[GGA-PBEsol] TiPt2NiSi4 [#6], (010) plane strained biaxially by -2%: lattice parameter a = 5.356 Å, unit cell dimension b = 3.575 Å, lattice parameter c = 5.919 Å, mass per unit volume = 8.924 g/cm^3, average nearest-neighbour interatomic distance = 2.389 Å, shortest center-to-vertex distance in the Ni coordination polyhedron = 2.337 Å
[PET-OMat-S+D3(BJ) (machine-learned potential)] W2Mo2SSe7 [#6], (001) plane strained biaxially by +1.5%: total energy per atom referenced to zero strain = 5.930 meV/atom, direction-averaged in-plane stress σ_ip (positive for tension) = 3.179 GPa